At the r2SCAN level, an O atom (bonded to 1 In, 1 Ga and 2 Zn; 2.76 Å from the defect) at an O vacancy holding one H (charge -1; as H on metal; the missing O was bonded to 1 In, 1 Ga and 2 Zn; nearest metals Ga at 1.9 Å, Zn at 2.1 Å, In at 2.3 Å, Ga at 2.4 Å and Zn at 2.5 Å) in InGaZnO$_{4}$ (amorphous, quench rate = 270 K/ps) (remark: such values missed their lab check; a learned potential made the glass; metals trap two of the electrons, and in HSE06 such forms are almost never as stable as charge +1; the sign means little, as η is near 1) shows a C_Q(¹⁷O) of -3.35 MHz and a quadrupole asymmetry parameter η of 0.90.